crystal  space group  case  theory  remark  result
rhombohedral Ba1 Rh2 Sn1  No. 166  -  DFT-PBEsol  -  lowest optical phonon at the zone centre (negative if imaginary) 56.04 cm⁻¹
hexagonal Au1 Cu5  No. 189  on the lattice of AuZn5  PET-OMat-S (machine-learned potential)  -  lowest optical phonon at the zone centre (negative if imaginary) 47.26 cm⁻¹
orthorhombic Mo1 Si1 Ti1  No. 46  -  PET-MAD-S 1.6 (machine-learned potential)  -  transverse speed of sound in a polycrystal 4.224 km/s; elastic Debye temperature 567.5 K
orthorhombic Ge2 N2 O1  No. 36  +0.8% biaxial strain in the (001) plane  DFT-r2SCAN  without LO-TO splitting  highest zone-center phonon frequency 909 cm-1
rhombohedral Ba1 I6 K1 Rb1 Sn1  No. 146  -  SG4  doubtful: it includes the strain energy of another functional's geometry  energy of mixing from K2BaSnI6 and Rb2BaSnI6 in the R3 structure 1.152 meV/atom
tetragonal Cs4 F5 Tl1  No. 79  -  r²SCAN+D4  -  calculated smallest direct gap 5.262 eV
hexagonal Li1 O2 Ta1  No. 194  -  LDA (VWN)  -  mean electron effective mass 1.41 m_e
hexagonal Br1 F2 Rb1  No. 194  -1% biaxial strain in the (0001) plane  AM05  without LO-TO splitting  highest zone-center phonon frequency 508 cm-1
CuAl2-type Ta2Ni  No. 140  -3% biaxial strain in the (001) plane  DFT-HSE06  -  lowest optical phonon at the zone centre (negative if imaginary) 51.88 cm⁻¹
rhombohedral C1 Ge1 V2  No. 166  -  DFT-HSE06  -  formation energy -0.49 eV/atom
BaLaZn2Si2  P-3m1  -  DFT-HSE06  -  bulk modulus 60 GPa
MgCdSeS  Pmm2  -2.25% biaxial strain in the (001) plane  DFT-PBEsol  -  energy relative to the unstrained cell 9.586 meV/atom; mean in-plane stress, positive in tension -3.362 GPa
trigonal Al2 As1 P1  No. 156  -  SevenNet-0+D3(BJ) (machine-learned potential)  -  volume 21.5 Å³/atom
rhombohedral As2 Cs1 K2 Mg1 Rb1  No. 160  -  TPSS  doubtful: it includes the strain energy of another functional's geometry  formation energy -0.43 eV/atom
orthorhombic Al1 Ga2 Y6 Zn3  No. 71  -  DFT-r2SCAN  -  mean distance from Ga to its 8 nearest neighbours 3.084 Å
rhombohedral C4 Cd3 N8 Zn1  No. 166  -  PET-OMAD-S (machine-learned potential)  -  elastic Debye temperature 335.4 K